Simulation summary

Formula, Symmetry, Theory, Result
hexagonal NdAuIn, P-62m, DFT (PBEsol), crystallographic density Dx 10.71 g/cc; ΔE vs. competing phases -65 meV/atom; DOS(EF) 0.48 per eV per atom
cubic YbPdH3, Pm-3m, DFT (r2SCAN), crystallographic density Dx 9.35 g/cc; ΔE vs. competing phases 13 meV/atom; E_coh 3.20 eV atom⁻¹; DOS(EF) 0.30 per eV per atom
rhombohedral Cs4CaF6, R-3c, r2SCAN+rVV10, crystallographic density Dx 4.52 g/cc; ΔE vs. competing phases 22 meV/atom; E_coh 4.26 eV atom⁻¹
tetragonal HfPt5Al, P4/mmm, DFT (r2SCAN), crystallographic density Dx 17.37 g/cc; ΔE vs. competing phases 16 meV/atom; E_coh 6.51 eV atom⁻¹; DOS(EF) 0.29 per eV per atom
orthorhombic SrAgSn, Pnma, DFT (r2SCAN), crystallographic density Dx 6.40 g/cc; ΔE vs. competing phases 33 meV/atom; E_coh 3.19 eV atom⁻¹; DOS(EF) 0.54 per eV per atom
rhombohedral HfNbC2, R-3m, DFT (r2SCAN), crystallographic density Dx 10.38 g/cc; ΔE vs. competing phases -3 meV/atom; E_coh 7.89 eV atom⁻¹; DOS(EF) 0.31 per eV per atom
orthorhombic CaAgVO4, Pnma, r2SCAN+U, crystallographic density Dx 4.50 g/cc; ΔE vs. competing phases -9 meV/atom
orthorhombic HfNb2C2, Immm, DFT (r2SCAN), crystallographic density Dx 9.29 g/cc; ΔE vs. competing phases 44 meV/atom; E_coh 7.64 eV atom⁻¹; DOS(EF) 0.27 per eV per atom